r²SCAN gives Al on N's site in Ta4N5 in I4/m (the lowest of the inequivalent sites) (remark: not checked against measurements) a solution energy of Al relative to bulk Al and N2 of 3.06 eV.
harmonic transition-state theory on rev-vdW-DF2 predicts that the fragmentation of adsorbed SiBr2CH3 into CH3 and SiBr2 adspecies on Si-terminated TaSi2(10-12) (remark: this method missed its lab check on barriers) has a log10 of the forward rate constant in s⁻¹ at 200 °C of 3.0, a log10 of the forward rate constant in s⁻¹ at 300 °C of 4.7, a log10 of the forward rate constant in s⁻¹ at 400 °C of 5.8 and a log10 of the reverse rate constant in s⁻¹ at 300 °C, per site at unit coverages of 6.2.
CCSD(T)//ωB97X-D3(BJ) gives the gas-phase DEA reaction WOF2 + e⁻ → WF2 + O⁻ (remark: not checked against measurements; a ground state's spin is unsure) a thermochemical reaction threshold ΔE(0 K) of 6.13 eV.
DLPNO-CCSD(T)/CBS//B3LYP-D4 plus ωB97M-V/SMD solvation predicts that the breaking of the silicon-silicon bond in Si(SiH3)(OH)F-SiH3 (a molecular model of silicon) by liquid water (3 further explicit waters, in pure water, associative path) (remark: this method missed its lab check) has a Gibbs free energy of the reactant complex relative to the separated reactants at 25 °C of 15.7 kJ/mol, a ΔG(separated reactants → TS1) for Si-O formation with 2 H transfers at 25 °C of 74.7 kJ/mol, a Gibbs free energy of the intermediate (adduct) relative to the separated reactants at 25 °C of 72.4 kJ/mol, a Gibbs free energy of TS2 (Si–Si cleavage with 3 H transfers) relative to the separated reactants at 25 °C of 95.3 kJ/mol and a product-complex free energy at 25 °C, referenced to the free reactants of -103.6 kJ/mol.
RPBE//rev-vdW-DF2 gives the reaction CHCHCHCHCCCHCH* → CHCHCCCHCH* + C2H2* on Si-terminated IrSi(011) (axes b < a < c) a forward activation barrier from the adsorbed reactant of 1.37 eV.
ωB97M-V without VV10//ωB97X-D3(BJ) predicts that gaseous N2 (name: nitrogen) has a μ_tot of 0.00 D and a mean electronic polarisability at zero frequency of 1.78 Å³.
HSE06 on r2SCAN+rVV10 geometries gives an M-phase (P21/c) Hf0.5Zr0.5O2 (001) film with 6 layers of metal ions and vacuum on both sides (Hf and Zr in alternate planes, with 1 H2O taken up on each face per 27 Å² cell) (remark: not checked against measurements; sensitive to the arrangement of H; the k-mesh can miss a band edge) an ionization energy of the surface with the higher vacuum level of 7.87 eV, a lower of the two faces' vacuum levels minus the valence band edge energy of 7.77 eV, an electron affinity E_ea of the termination with the higher vacuum energy of 2.36 eV, a χ (surface with lower E_vac) of 2.26 eV and a calculated band gap (counting any surface states) of 5.5 eV.
r²SCAN gives a pair made of the F interstitial and the H interstitial in monoclinic InGaZnO4 in P2/m (Ga and Zn ordered in rows, charge 0, C1 symmetry, local vibrational mode: the 6th highest of 6) (remark: its lab check passed, but had no case like this) a H→D isotope shift of the defect's harmonic vibrational frequency of -45.8 cm⁻¹, a H/D wavenumber ratio in the harmonic approximation on deuteration of the defect of 1.064 and a ¹⁶O → ¹⁸O isotope shift of the harmonic frequency for an O atom 0.97 Å from the defect H atom of -29.4 cm⁻¹.
r2SCAN+rVV10 gives the reaction SiH4 → SiH3* + H* (dissociative adsorption) on Ru(0001) clean surface (1.01 nm² cell) (remark: other bonds change too) a zero-point energy correction to the reaction energy from the separated reactants to the product of -0.10 eV.
RPBE//rev-vdW-DF2 predicts that *SiBr3 → *SiBr2 + *Br on C54-TiSi2(111) (Si-terminated) has a forward activation barrier from the adsorbed reactant of 0.05 eV.
r²SCAN predicts that a Ga atom (with a share of the trapped electrons; neighbours O at 1.88, 1.92 and 2.00 Å; nearest metal Ga at 2.41 Å; 2.68 Å from the defect) at interstitial H (charge -1; as a hydroxyl; nearest metals Ga at 2.4 Å, Ga at 2.5 Å, Zn at 2.5 Å, Ga at 2.7 Å and Ga at 2.9 Å) in Ga-Zn-O in the amorphous phase (Ga:Zn at. ratio 1:1) (remark: a learned potential made the glass; metals trap two of the electrons, and in HSE06 such forms are almost never as stable as charge +1; includes a lasting rearrangement of the glass) has a defect-induced increase in the s-electron population of the atom's sphere of 0.08.
PBEsol ΔSCF on r2SCAN geometries predicts that a pair made of a N atom occupying an O lattice site and a vacant O site in bixbyite Sc2O3 (charge +1, atom: O with 4 Sc at 1.97 to 2.21 Å, 4.3 Å from the defect) (remark: such values missed their lab check) has an O 1s core-level shift (CLS) referenced to the ideal bulk crystal of 0.56 eV.